First-principles data

* interstitial Ir atom in porous organosilicate glass (SiCOH) with two methyls per three Si atoms, charge +2, mean over cells' lowest sites: r²SCAN (remark: this method missed its lab check; the glass is a bond-switching model) nearest-neighbor distance of Ir 1.78 angstrom
* hydrolysis of the Zr-O bond of Zr(OSiH3)2(OH)-OSiH3 under acidic conditions with H3O⁺ in aqueous solution (cluster model of a silicate of Zr), 3 further explicit waters, etchant at 1 mol/L, hydrolysis: LC-ωPBE-D3(BJ)/SMD//B3LYP-D4 (remark: this method missed its lab check; the metal has fewer neighbors than in many solids, so may react far more easily than its film; the metal may hold too few waters; ωB97M-V's barriers on metals are below measured ones; forms with a further bridge, which can be much lower, were left out) ΔG‡ at 25 °C (maximum rise in G from the reactants or any prior minimum) 46.1 kJ mol⁻¹, log10 of the reaction rate per bond in 1/s from the Eyring equation at 25 °C with 1 M etchant 4.7